Simulation summary

BEEF-vdW gives CoGaAl2 (Cmcm) an atomic volume of 14 Å³/atom.